Computed values

- amorphous SiO<sub>2</sub> surface with an OH density of 4.1 nm⁻², reaction O-[C3H9Si]* + Hf(OtBu)4 → O-Hf(OtBu)3* + [C3H9Si]OtBu (Hf(OtBu)4 = tetrakis(tert-butoxo)hafnium) at a full inhibitor layer of (dimethylamino)trimethylsilane (bound by SiMe3(NMe2) + H* → SiC3H9* + C2H7N; 2.8 per nm²), 1.45 nm² surface unit cell: optB88-vdW//r2SCAN+rVV10 (remark: not checked against measurements; one patch of a glass that a learned potential made; the slab has a lower form) apparent barrier (transition state vs. separated reactants) 1.61 eV, reaction barrier from the adsorbed state 2.81 eV, ΔE<sub>r</sub> for forming the adsorbed products from the non-interacting reactants 1.36 eV, E(separated products) − E(separated reactants) -0.42 eV
- pristine Mo(110), reaction TaCl5 → TaCl4* + Cl* at a full inhibitor layer of butanethiol (bound by BuSH → C4H9S* + ½ H2; 5.9 per nm²), less one molecule per cell,, 1.54 nm² surface unit cell: r2SCAN+rVV10 (remark: not checked against measurements; the top may be a constrained point on the way into the layer) apparent barrier (transition state vs. separated reactants) -0.16 eV
- pristine Co(0001), reaction Hf(NMe2)4 → Hf(NMe2)3* + NMe2* (Hf(NMe2)4 = tetrakis(dimethylamido)hafnium) at a full inhibitor layer of ethanol (bound by EtOH → C2H5O* + ½ H2; 5.4 per nm²), less one molecule per cell,, 1.47 nm² surface unit cell: r2SCAN+rVV10 (remark: not checked against measurements; an unconfirmed saddle; the reference layer relaxed to a lower form) apparent barrier (transition state vs. separated reactants) 1.44 eV, reaction barrier from the adsorbed state 2.10 eV
- amorphous SiN:H containing 20 at.% hydrogen (modeled as Si<sub>44</sub>N<sub>62</sub>H<sub>26</sub>), reaction Si-N + HF → Si-F + H-N of one molecule with one Si-N bond, one representative bond, d(Si–N) = 1.8 Å, forming ∠Si–N–Si = 113° and 140°, attacked Si bound to 4 N, leaving N to 3 Si: r2SCAN on r2SCAN+rVV10 geometries (remark: barely checked against measurements; the glass is a bond-switching model; probably about 0.2 eV too low, to judge by coupled cluster on molecules; the attacked bond doesn't fully break; a higher saddle may lie on the way) ΔE‡ (relative to the separated gas molecule and glass) 1.13 eV, energy barrier relative to the most stable pre-reaction complex at the bond 1.22 eV